Computed values

Ba3TaAs3O [Pnma], (011) surface, ending in BaAs over BaAs and TaO, from the bulk band edges / r²SCAN+rVV10 / ionisation energy: 3.62 eV